Formula  System  Theory  Remark  Result
a-InGaZnO<sub>4</sub> (cooled at 3 K/ps) with interstitial O  at a site where it rests at charge 0 as a peroxide ion, with O bonded to Ga at 1.98 Å, In at 2.13 Å, and O bonded to Zn at 2.01 Å, In at 2.23 Å, Fermi level at the conduction band minimum, against ½O2  HSE06 (relaxed in HSE06)  a learned potential made the glass; not checked against measurements, and a related check on crystals missed; one site in one model  E<sub>form</sub>, charge state 0 1.31 eV; E<sub>form</sub>, charge state -1 0.44 eV; E<sub>form</sub>, charge state -2 -0.69 eV
neutral loss of SH on electron ionization of gaseous In(SH)<sub>2</sub> (products: In(SH)⁺ + SH + 2 e⁻)  -  ωB97M-V//ωB97X-D3(BJ)  not checked against measurements  thermodynamic energy threshold E<sub>thr</sub> at 0 K 9.93 eV
the intermediate in the aqueous oxidation of the Si-Si bond of Si(GeH3)(SiH3)(OH)-SiH3 (a cluster model of SiGe) by HO2⁻  3 further explicit waters, etchant at 1 mol/L, multistep oxidation; at this point: adduct  ωB97M-V/SMD//B3LYP-D4  -  Si–Si(leaving group) Wiberg bond index 0.91; net atomic charge of the silicon centre from intrinsic atomic orbitals 0.83 e; leaving-silicon IAO charge 0.32 e
gas-phase proton-transfer reaction GeCl<sub>4</sub> + CH<sub>3</sub>OH → GeCl<sub>3</sub>OCH<sub>3</sub> + HCl  -  ωB97M-V//ωB97X-D3(BJ)  -  Eckart tunneling correction factor for the highest transition state at 100 °C 1.1; Eckart tunneling correction factor for the highest transition state at 200 °C 1; Eckart tunneling correction factor for the highest transition state at 300 °C 1; Eckart tunneling correction factor for the highest transition state at 400 °C 1
gaseous Co(CO)2(NO)(CNMe)⁺  doublet, cation of: dicarbonyl(methyl isocyanide)(nitrosyl)cobalt  ωB97X-D3(BJ)  -  Co Hirshfeld charge 0.17 e; Hirshfeld charge q(CO) of each carbonyl ligand 0.17 e; Hirshfeld charge on the nitrosyl ligand 0.16 e; Hirshfeld charge on the methyl isocyanide ligand 0.33 e; net Hirshfeld spin population at the Co site 1.72; min. Hirshfeld spin on one CO ligand 0.01
a-In-Ga-O (cation ratio In:Ga = 1:5)  O atom (bonded to 1 In and 2 Ga at 1.83 to 2.23 Å), defect-free, quenched sample 2  HSE06 on r²SCAN geometries  such values missed their lab check; a learned potential made the glass  oxygen-17 quadrupolar coupling C_Q 4.86 MHz
amorphous Ga-Zn oxide (Ga:Zn = 5:1)  Ga atom (neighbours O at 1.80, 1.85 and 1.89 Å; nearest metal Ga at 2.59 Å; 1.95 Å from the defect) with the most spin in its sphere at an O vacancy holding one H (charge 0; as H on metal; the missing O was bonded to 3 Ga; nearest metals Ga at 1.9 Å, Ga at 1.9 Å, Ga at 2.0 Å, Ga at 3.6 Å and Zn at 3.7 Å)  DFT (r2SCAN)  a learned potential made the glass; this form is never the stable one in HSE06  spin-up minus spin-down s-electron count in the atomic PAW sphere 0.064 electrons; p-orbital spin population in the atom's PAW sphere 0.082 electrons; n<sub>d</sub>↑ − n<sub>d</sub>↓ in the atom's PAW sphere 0.013 electrons
fluorinated α-Al<sub>2</sub>O<sub>3</sub>(0001) with 15.3×10¹⁴ F/cm²  reaction Al(HCOO)2* + F* → Al vacancy + AlF(HCOO)2(g) at a top Al atom (originally bonded to 3 O and 3 F), 1.37 nm² cell  ωB97M-V//r²SCAN+rVV10  not checked against measurements  energy cost of releasing the etch product from the surface into the gas phase 3.32 eV